Simulation summary

At the r²SCAN+rVV10 level, C18H17IO3 (P21) shows a ΔE_f of -0.15 eV atom⁻¹. At the r2SCAN level, Ir₅Sc₂Si₃ (Cmc2₁) shows a ΔE_f of -0.97 eV atom⁻¹. According to r2SCAN, Ru₂NbTi (P4/mmm) has a ΔE_f of -0.55 eV atom⁻¹. At the r²SCAN+U level, TiVO4 (Cmmm) shows a ΔE_f of -2.86 eV atom⁻¹.